crystal & symmetry & case & method & remark & result \\
\hline
amorphous phase of In-Ga-Zn-O with 1:3:2 cation stoichiometry & - & Ga atom (neighbours O at 1.90, 1.95, 1.98 and 2.03 Å; H at 1.69 Å; nearest metal Zn at 2.82 Å; 1.69 Å from the defect) at an O vacancy with one H 3.9 Å away (charge -1; as H on metal; the missing O was bonded to 1 Ga and 3 Zn; the metals nearest to the vacant site are Ga at 1.6 Å, Zn at 1.6 Å, Ga at 2.0 Å, Ga at 3.2 Å and Ga at 3.3 Å) & HSE06 on r²SCAN geometries & such values missed their lab check; a learned potential made the glass; it may ionize in a larger cell; metals trap two of the electrons, and in HSE06 such forms are almost never as stable as charge +1 & ⁷¹Ga C_Q -20.4 MHz; quadrupolar asymmetry parameter η$_{Q}$ 0.78 \\
(101) surface of α-cristobalite SiO$_{2}$ with 4.9 Q³ silanols/nm² & - & band of the Si-O stretch of O bonded to Hf and Si (mixed with the Hf-O stretch of O bonded to Hf and Si; the higher in wavenumber of 2 such; one mode per cell) at the reacting site after the step Hf-O-H* + SiMe3(NMe2) → Hf-O-SiMe3* + HNMe2 (earlier: HfCl4 binds at O-H and loses Cl as HCl, then H2O replaces the grafted group's Cl with OH, releasing HCl (three times)), cell area 1.6 nm² & rev-vdW-DF2 & such values missed their lab check in r2SCAN+rVV10; another conformer than in r2SCAN+rVV10; the product may have lower forms & harm. freq. 1031 1/cm \\
rock-salt AlN co-doped with 4.17 at.% Sr and 4.17 at.% Si (cation basis) & - & unstressed, disorder represented by a single Al$_{44}$Sr$_{2}$Si$_{2}$N$_{48}$ quasirandom cell & r²SCAN+rVV10 & not checked against measurements & unit-cell parameter a 4.094 angstrom \\
diamond cubic Si & Fd-3m & S on Si's site next to interstitial Ni, charge +1, spin 1/2, about C1 symmetry, nucleus: Si with 4 Si at 2.34 to 2.36 Å, 7.01 Å from the atom with the most spin & r²SCAN on HSE06 geometries & - & integrated spin magnetization in the atom's Voronoi volume 0.010 electrons \\